Computed values

Q: What does rev-vdW-DF2 give for NH2_ad → NH_ad + H_ad on Al-terminated γ-TiAl (110) (remark: this method missed its lab check)?
A: The activation energy from the adsorbed reactant is 0.92 eV.

Task: estimate the PBE0-D3(BJ)//ωB97X-D3(BJ) result for the gas-phase ion-pair formation e⁻ + Cu(acac)(N2) → Cu(acac)⁻ + N2⁺ + e⁻ (acac: acetylacetonato) (remark: not checked against measurements).
Answer: thermodynamic threshold energy at 0 K 16.15 eV

Q: What does HSE give for the point defect v_O in sapphire (alumina) (charge +1, spin 1/2, about C2 symmetry, nucleus: O with 4 Al at 1.83 to 2.02 Å, 3.48 Å from the atom with the most spin, mean of 2 alike)?
A: The p-orbital spin population in the atom's PAW sphere is 0.010 electrons.

Q: What does transition-state theory on optB88-vdW//r2SCAN+rVV10 give for RuO4 adsorbed on a full inhibitor layer of butylamine (bound by BuNH2 → C4H10N* + ½ H2; 6.1 per nm²), less one molecule per cell, on bare (111) face of copper (1.48 nm² surface unit cell, gas-phase pressure of 10 Pa) (remark: not checked against measurements; with estimated vibrations)?
A: The log10(equilibrium coverage) of the molecularly adsorbed species at 250 °C, as a fraction of sites and with reactions neglected is 0.0.

Task: estimate the optB88-vdW//rev-vdW-DF2 result for the reaction cyclo[CH(CH(CH3)2)CH2CH2CH(CH3)CH2CH2]* → cyclo[C(CH(CH3)2)CH2CH2CH(CH3)CH2CH2]* + H* on Ru(10-11) (remark: not checked against measurements).
Answer: reaction energy E_rxn, non-interacting separate adsorbates 0.30 eV

Task: estimate the GGA-PBEsol result for wurtzite AlN with Zn on 8.33% of the cation sites and Si on 8.33% of the cation sites ((0001) film at -1% biaxial strain, one quasi-random Al40Zn4Si4N48 cell) (remark: not checked against measurements).
Answer: cell parameter a 3.078 Å and c lattice parameter 5.027 Å

Task: estimate the ωB97M-V//ωB97X-D3(BJ) result for the OH⁺ + Ag + 2e⁻ fragmentation channel of gas-phase Ag(OH) under electron ionization (remark: not checked against measurements).
Answer: thermodynamic threshold energy at 0 K 15.42 eV

Q: What does r²SCAN give for the P_Si–Hf_Si complex in β-silicon nitride (charge -1, C1 but nearly Cs symmetry, atom: the defect's P, with 3 N and 2 Si as neighbours) (remark: the structure may be metastable in r2SCAN)?
A: The Einstein wavenumber ν̃_E in the stiffest direction with the remaining atoms held fixed is 639 1/cm, the Einstein-oscillator wavenumber ν̃_E for one atom vibrating along its second-stiffest axis in an otherwise rigid lattice is 537 1/cm and the lowest principal Einstein frequency of the atom with the rest of the lattice held fixed is 426 1/cm.

Task: estimate the one-shot HSE06 on r2SCAN+rVV10 orbitals and geometries result for an isolated slab with 6 metal-atom layers built from bulk P42/nmc ZrO2 in the (110) orientation (Miller indices referred to a 3.6 × 3.6 × 5.2 Å cell, under -3% biaxial strain, clean surfaces) (remark: not checked against measurements; it may have no barrier to the lower form; only metastable; the k-mesh can miss a band edge).
Answer: electron affinity E_vac − EC (bulk EC, avg. of both faces) 3.39 eV

Task: estimate the HSE result for an O vacancy near the (1-100)-oriented 4H-SiC/SiO2 interface (3.2 Å into the amorphous SiO2 from interface 2, at a site bonded to 2 Si, Fermi level at the VBM of 4H-SiC, against O2 molecules) (remark: one site in one model; not checked against measurements).
Answer: E_form(q = +1) 6.70 eV and E_form(q = 0) 6.23 eV

Task: estimate the r²SCAN result for Rh on Al's site in B2 NiAl in Pm-3m (remark: not checked against measurements).
Answer: triply degenerate eigenvalue of the elastic dipole tensor (> 0 for dilatation of the crystal) 1.4 eV

Task: estimate the HSE06 on r2SCAN geometries result for an O atom (bonded to 4 In at 2.17 to 2.30 Å) in amorphous In-Ga-Zn oxide (In:Ga:Zn = 10:1:1) (defect-free, quenched sample 4) (remark: such values missed their lab check; a learned potential made the glass).
Answer: ¹⁷O quadrupolar coupling constant C_Q 2.42 MHz

Q: What does ωB97M-V//ωB97X-D3(BJ) give for the gas-phase oxidative addition Rh(Me-amd)(CO) + Si2H6 → Rh(Me-amd)(SiH3)2(CO) (Me-amd: N,N'-dimethylacetamidinate) (remark: this method missed its lab check on transition metals' reaction enthalpies; the bond is only partly broken in the product)?
A: The enthalpy of reaction at 298 K is -206.6 kJ mol⁻¹, the Gibbs free energy of reaction at 100 °C and 1 bar is -139.2 kJ mol⁻¹, the Gibbs free energy of reaction at 200 °C and 1 bar is -120.9 kJ mol⁻¹, the Gibbs free energy of reaction at 300 °C and 1 bar is -102.7 kJ mol⁻¹ and the Gibbs free energy of reaction at 400 °C and 1 bar is -84.7 kJ mol⁻¹.

Task: estimate the r2SCAN+rVV10 result for the reaction Si-O + HCl → Si-Cl + H-O of one molecule with one Si-O bond in fluorosilicate glass (SiOF) with 7% F (modelled as Si36F8O68) (at one 1.59 Å bond picked as typical, with the attacked Si bonded to 1 F and 3 O, and the leaving O to 2 Si at an angle of 153° to the bond, in the product) (remark: the glass is a bond-switching model; the attacked bond doesn't fully break).
Answer: distance between the attacked Si and the leaving O 1.81 Å, distance from the molecule-derived Cl to the attacked Si site 2.09 Å, separation of the migrating hydrogen from the molecule-derived chlorine 3.95 Å and separation between the departing oxygen and the hydrogen being transferred 0.98 Å

Q: What does PBE0-D3(BJ) give for the gas-phase reaction AlMeCl2(OH2) → AlMeCl2 + H2O (remark: this method missed its lab check)?
A: The bond dissociation enthalpy at 298 K is 97.6 kJ mol⁻¹ and the reaction entropy at 298 K and 1 bar is 138 J/(mol K).

Q: What does r2SCAN+rVV10 give for NiSi(010) (Pnma, b < a and b < c) with 3.5 F atoms per nm² adsorbed on the clean surface (cell area 1.13 nm²) (remark: the starting surface has a lower form)?
A: The Q_Bader (mean, before modification) of surface Si that ends up bonded to 1 added F is 0.28 e, the mean net atomic charge (Bader) after modification, surface Si with 1 added F neighbours is 1.08 e, the bond distance before modification, averaged over the intact back bonds to the Ni and Si neighbors of surface Si that goes on to bind 1 added F is 2.349 Å and the avg. length of intact Si–Ni/Si–Si back bonds, after modification, surface Si with 1 added F is 2.400 Å.

Task: estimate the CCSD(T)//ωB97X-D3(BJ) result for the gas-phase dissociative electron attachment e⁻ + Si(O)HMe → Si(O)Me⁻ + H (remark: not checked against measurements).
Answer: thermodynamic threshold energy at 0 K 1.65 eV

Q: What does DD-r2SCAN give for the point defect Rh_i in monoclinic hafnium oxide in P21/c, monoclinic (M_tot = 1 μ_B at q = 0, M_tot = 0 μ_B at q = -1) (remark: one charge is never the lowest (negative U); a lower electronic state was found; such values missed their lab check)?
A: The lattice relaxation energy in charge state 0, starting from the relaxed structure of charge state -1 is 1.30 eV and the lattice relaxation energy in charge state -1, starting from the relaxed structure of charge state 0 is 1.97 eV.

Q: What does ωB97X-D3(BJ) give for gaseous NiH(SiHCl2)(CO)3?
A: The dipole moment is 2.22 D.

Task: estimate the r2SCAN+rVV10 result for an anti-aligned van der Waals bilayer of HfS2 with an AbC bottom layer and a CbA top layer (compressive normal stress of 8 GPa across the layers, letters run bottom to top, capital letters denote anions) (remark: not checked against measurements).
Answer: relative energy (enthalpy) vs. AbC AcB stacking 311.48 meV per unit cell and vertical separation between the closest atomic planes of neighboring layers 2.977 Å

Q: What does LDA on r2SCAN+rVV10 geometries give for bulk brookite (Pbca) TiO2 (remark: not checked against measurements; these methods wrongly put other TiO2 phases below rutile)?
A: The total energy referenced to the bulk rutile structure (space group P42/mnm) is -31.7 meV per cation.

Q: What does r2SCAN+rVV10 give for an isolated GaN(11-20) slab of 10 cation planes built from the P6_3mc wurtzite phase (each surface carrying 3 added H2O per 29 Å²) (remark: the same calculation in HSE06 missed its lab check; some molecules are loosely bound and turn easily; sensitive to the arrangement of H; the k-mesh can miss a band edge)?
A: The IE from the bulk valence band edge (higher-E_vac face) is 5.88 eV and the ionization energy from the bulk VBM at the surface with the lower vacuum level is 5.77 eV.

Task: estimate the transition-state theory with Eckart tunneling on ωB97M-V//ωB97X-D3(BJ) result for the gas-phase reaction CH3C(O)OH + SiCl(OSiH3)3 → HCl + Si(OSiH3)3(OC(O)(CH3)) (second reactant: a molecular model of a chloride; surface modeled: silica) (remark: not checked against measurements).
Answer: log₁₀ of the second-order rate constant (cm³ molecule⁻¹ s⁻¹) in the infinite-pressure limit at 100 °C -26.5, log₁₀ of the second-order rate constant (cm³ molecule⁻¹ s⁻¹) in the infinite-pressure limit at 200 °C -24.4, log₁₀ of the second-order rate constant (cm³ molecule⁻¹ s⁻¹) in the infinite-pressure limit at 300 °C -23.0 and log₁₀ of the second-order rate constant (cm³ molecule⁻¹ s⁻¹) in the infinite-pressure limit at 400 °C -22.0

Task: estimate the a collision-limit estimate on PBE0-D3(BJ) result for the gas-phase reaction Ti(NMe2)3(OEt) → Ti(NMe2)2(OEt) + NMe2 (remark: not checked against measurements).
Answer: upper limit of log10 k∞ (k∞ in s⁻¹) at 200 °C -13.6, upper limit of log10 k∞ (k∞ in s⁻¹) at 300 °C -7.7 and upper limit of log10 k∞ (k∞ in s⁻¹) at 400 °C -3.6

Q: What does r²SCAN give for the point defect C_i in titanium monosilicide (TiSi) in Pnma, orthorhombic (ground-state configuration, C adjacent to 2 Si and 4 Ti)?
A: The minimum C-Si distance is 1.91 Å, the minimum C-Ti distance is 2.00 Å and the shortest distance from C to any Ti site of the undistorted host lattice is 1.82 Å.

Task: estimate the r2SCAN on r2SCAN+rVV10 geometries result for one Kr atom in densified vitreous SiO2 (at the bottleneck of one simulation cell, within a ring of 9 Si and 9 O, centered 1.43 Å from the nearest atom of the unperturbed glass, shortest contact Kr···O 2.59 Å) (remark: not checked against measurements; the glass is a bond-switching model).
Answer: gas permeation barrier, taken as the maximum insertion energy along the easiest path through the glass with respect to the free gas 4.28 eV and overall diffusion barrier along the optimal minimum-energy path (MEP) through the glass, referenced to the lowest-energy site 3.40 eV

Q: What does harmonic transition-state theory on r2SCAN+rVV10//rev-vdW-DF2 give for SiF* + H* → HF* + Si* on the silicon-terminated (10-12) surface of NbSi2 (remark: the same calculation in rev-vdW-DF2 missed its lab check on barriers)?
A: The log10 of the forward rate constant in s⁻¹ at 200 °C, per site at unit coverages is -12.6, the log10 of the forward rate constant in s⁻¹ at 300 °C, per site at unit coverages is -8.1, the log10 of the forward rate constant in s⁻¹ at 400 °C, per site at unit coverages is -5.0 and the log10 of the reverse reaction rate per site in s⁻¹ at unit coverages and 300 °C is 8.2.

Q: What does r²SCAN give for O-site vacancy in the amorphous phase of InGaZnO4 (S6 (168-atom structural model)) (remark: a learned potential made the glass; not checked against measurements; the RPA puts such levels lower in energy)?
A: The +2/0 transition level depth below the conduction band edge, from the global-minimum site of each charge state is -0.45 eV.

Q: What does HSE give for Zn on Si's site next to interstitial F in diamond cubic Si in Fd-3m (charge 0, spin 1/2, about Cs symmetry, nucleus: Si with 4 Si at 2.35 to 2.36 Å, 3.68 Å from the atom with the most spin) (remark: the isotropic part lacks core polarization)?
A: The isotropic hyperfine constant a(²⁹Si) is -23.5 MHz and the b(²⁹Si) (A∥ = a + 2b) is -6.19 MHz.

Q: What does transition-state theory on r2SCAN+rVV10 give for HfCl4 adsorbed on a full inhibitor layer of acetylacetone (enol) (bound by Hacac → C5H7O2* + ½ H2; 2.7 per nm²), less one molecule per cell, on bare Co(0001) (1.47 nm² cell) (remark: not checked against measurements; with estimated vibrations)?
A: The Arrhenius activation energy of molecular desorption at 250 °C is 2.38 eV, the log10(ν_des / s⁻¹) for desorption of the intact molecule at 250 °C is 17.5, the lg(k_des/s⁻¹), molecular desorption, T = 150 °C is -10.9, the lg(k_des/s⁻¹), molecular desorption, T = 250 °C is -5.5 and the lg(k_des/s⁻¹), molecular desorption, T = 350 °C is -1.8.

Task: estimate the collision-limit rate theory on ωB97M-V//ωB97X-D3(BJ) result for the gas-phase protolysis InF3 + CH3OH → In(CH3O)F2 + HF (remark: this method missed its lab check on rates; no saddle was found, and the real rate may be far lower).
Answer: upper bound on log10(k∞/cm³ molecule⁻¹ s⁻¹) at 100 °C -12.8, upper bound on log10(k∞/cm³ molecule⁻¹ s⁻¹) at 200 °C -12.1, upper bound on log10(k∞/cm³ molecule⁻¹ s⁻¹) at 300 °C -11.6 and upper bound on log10(k∞/cm³ molecule⁻¹ s⁻¹) at 400 °C -11.2

Q: What does HSE06 on r2SCAN geometries give for an In atom (bonded to 5 O; 2.68 Å from the defect) at interstitial H (charge +1; as a hydroxyl; nearest metals Zn at 2.2 Å, Ga at 2.5 Å, In at 2.7 Å, In at 2.7 Å and In at 2.7 Å) in amorphous In-Ga-Zn oxide (In:Ga:Zn = 5:1:3) (remark: such values missed their lab check, which had only other elements; a learned potential made the glass; the structure isn't a minimum in HSE06)?
A: The ¹¹⁵In NMR quadrupolar coupling parameter C_Q is 112 MHz.